{"formula": "Zn hopping along O-Si⁴⁺-O at a Si(001)/SiO2 interface, model A (around 15: Si-O-Si 140° and 139°)", "xc": "hybrid DFT (HSE06)", "formation energy with respect to the atom in crystalline silicon [eV]": 0.719, "migration barrier Em [eV]": 1.49}
{"formula": "a-Zr0.50Si0.50/Si interface model 3 with P_Si in plane 1 (site 1, 4 Si in the first shell)", "xc": "r²SCAN (VASP, relaxed)", "dopant segregation energy referenced to the bulk [eV]": -0.616, "electron injection barrier shift [eV]": -0.116, "ΔV (doped − undoped) [Å³]": 0.776}
{"formula": "a (10-15) grain boundary in Ru with S in hole 1, in a 2-fold cell", "xc": "PET-MAD (a learned potential)", "segregation energy per point defect [eV]": -1.93, "grain-boundary energy γGB [J m-2]": 1.20, "GB expansion eGB [Å]": 0.409}
{"formula": "formation of H3Si–N(NH2)–SiH3 from N(NH2) and H3Si–SiH3 by insertion", "xc": "MP2 (PySCF)", "insertion barrier relative to separated reactants [kJ/mol]": 5.97, "ΔrE [kJ/mol]": -324.10, "singlet–triplet gap of the inserting species [kJ/mol]": 64.89}
{"formula": "Ru (11-22) GB with C at both interstitial site 1 and the large-volume substitutional site", "xc": "r²SCAN (our DFT code, relaxing)", "segregation energy per point defect [eV]": -0.0277, "GB expansion eGB [Å]": 0.780, "area-specific resistance (ASR) [fΩ m²]": 0.6719}
{"formula": "O2 on Re(0001) capped with one atomic layer of W at 1/4 ML O coverage", "xc": "HSE06 (our DFT code)", "barrier to O2 dissociation [eV]": 0.15, "energy of dissociative adsorption of O2 [eV]": -8.88, "initial work function before O2 adsorbs [eV]": 5.04}
{"formula": "a Σ7(123) grain boundary in W with N in hole 1", "xc": "DFT (r2SCAN)", "segregation energy per point defect [eV]": -2.52, "grain-boundary energy γGB [J m-2]": 0.383, "GB expansion eGB [Å]": 0.412, "area-specific resistance (ASR) [fΩ m²]": 1.699}
{"formula": "chemisorbed O on 1 ML of Ti on Ir-covered W(110) strained by +4%", "xc": "HSE06 (our DFT code)", "O adsorption energy at 1/4 ML coverage [eV]": -5.99, "work function shift at 1/4 ML coverage [eV]": -0.15}
{"formula": "Σ3 twist (110) grain boundary in Cu, second form, with S for its tight atom", "xc": "PET-MAD (a learned potential)", "segregation energy per point defect [eV]": -0.483, "grain-boundary energy γGB [J m-2]": 0.507, "GB expansion eGB [Å]": 0.815}
{"formula": "O/Ru(0001) system after a total O2 exposure of 30 L at T = 200 K", "xc": "kinetic Monte Carlo on the mean of r²SCAN and BEEF-vdW", "atomic oxygen coverage Θ [ML]": 0.78}
{"formula": "P for Ge in the film (site 6, with 7 Ti, 1 Ge and 1 Si as neighbours) at a contact of amorphous Ti0.50(Si,Ge)0.50 on Si0.5Ge0.5, sample 4", "xc": "a tunnelling model on r²SCAN (VASP, unrelaxed)", "log₁₀(ρc in Ω·cm²)": -9.02}
{"formula": "Σ13(134) grain boundary in Cu with S in hole 1 and C in hole 2 and O for its roomy atom", "xc": "DFT (r2SCAN)", "segregation energy per point defect [eV]": -0.886, "grain-boundary energy γGB [J m-2]": -0.348, "GB expansion eGB [Å]": 1.28}
{"formula": "Σ9(114) grain boundary in Mo with C at interstitial sites 1 and 2 and substitutional C at the tight site", "xc": "PET-MAD (a learned potential)", "segregation energy per point defect [eV]": -1.47, "grain-boundary energy γGB [J m-2]": -1.50, "GB expansion eGB [Å]": 1.16}
{"formula": "a-Ti0.33Si0.67/Si interface model 2 with Al_Si in plane 2 (site 1, 4 Si in the first shell)", "xc": "DFT (r2SCAN)", "ΔV (doped − undoped) [Å³]": 2.25, "energy retained once the dopant has been removed [eV]": 0.00026, "residual volume change after dopant removal (absolute value) [Å³]": 0.59}
{"formula": "Si⁰–Si³⁺–O pathway for silicon migration in model A of the Si(001)–SiO2 interface (case 1: r_Si–Si = 2.39 Å, θ_Si–O–Si = 118°) strained by +2.4%", "xc": "PET-MAD (a learned potential)", "reaction energy of the hop [eV]": 1.29, "migration barrier Em [eV]": 1.29}
{"formula": "oxygen on a monolayer of Zn on Re(0001) at +3% strain", "xc": "PET-MAD (a learned potential)", "O adsorption energy at 1/4 ML coverage [eV]": -3.35, "differential O adsorption energy from 1/4 to 1/2 ML [eV]": -3.34, "differential O adsorption energy from 1/2 to 1 ML [eV]": -1.46, "wavenumber of the perpendicular mode of adsorbed O at 1/4 ML [cm^-1]": 355}
{"formula": "B substituting for Si in atomic plane 3 of the interface between amorphous Ti0.50(Si,Ge)0.50 and Si0.5Ge0.5 (site 1, coordinated by 2 Ge and 2 Si, sample 16)", "xc": "a tunnelling model on r²SCAN (our DFT code, unrelaxed)", "log₁₀(ρc in Ω·cm²)": -9.38}
{"formula": "O/Ru(1 ML)/Ir/Ru(0001) system subjected to +4% strain", "xc": "r²SCAN (VASP)", "O adsorption energy at 1/4 ML coverage [eV]": -3.23, "differential O adsorption energy from 1/4 to 1/2 ML [eV]": -2.73, "work function shift at 1/4 ML coverage [eV]": 0.25, "wavenumber of the perpendicular mode of adsorbed O at 1/4 ML [cm^-1]": 460}
{"formula": "a-Ti0.50Si0.50/Si interface model 3 with In_Si in plane 5 (site 1, 4 Si in the first shell)", "xc": "r²SCAN (VASP, relaxed, spin orbit: False)", "dopant segregation energy referenced to the bulk [eV]": -0.625, "electron injection barrier shift [eV]": 0.856, "ΔV (doped − undoped) [Å³]": 7.01}
{"formula": "formation of H3Ge–AlI–SH from AlI and H3Ge–SH by insertion", "xc": "OrbMol (a learned potential, on PBE0 structures)", "binding energy of the pre-reaction complex [kJ/mol]": 28.44, "insertion barrier relative to separated reactants [kJ/mol]": 73.00, "ΔrE [kJ/mol]": -149.68}
{"formula": "a-Ti0.33Si0.67/Si interface model 1 with P_Si in plane 5 (site 2, 4 Si in the first shell)", "xc": "HSE06 + spin-orbit coupling", "dopant segregation energy referenced to the bulk [eV]": -0.51, "electron injection barrier shift [eV]": -1.14}
{"formula": "oxygen on a monolayer of Os on Ru on Os(0001) at -1.3% strain", "xc": "BEEF-vdW (Quantum ESPRESSO)", "O adsorption energy at 1/4 ML coverage [eV]": -2.42, "differential O adsorption energy from 1/4 to 1/2 ML [eV]": -2.06, "work function shift at 1/4 ML coverage [eV]": 0.13, "wavenumber of the perpendicular mode of adsorbed O at 1/4 ML [cm^-1]": 498}
{"formula": "the insertion of BCl into H3Si-SiF3", "xc": "OrbMol (a learned potential, on PBE0 structures)", "insertion barrier relative to separated reactants [kJ/mol]": 26.10, "ΔrE [kJ/mol]": -220.32, "singlet–triplet gap of the inserting species [kJ/mol]": 203.64}
{"formula": "B hopping along Ge(for Si⁰)-Si³⁺-O at a Si(110)/SiO2 interface, model E (entry 1: Si-Si 2.34 Å, Si-O-Si 115°) at -3.0% strain with charge +1", "xc": "PET-MAD (a learned potential)", "reaction energy of the hop [eV]": -0.246, "migration barrier Em [eV]": 1.21}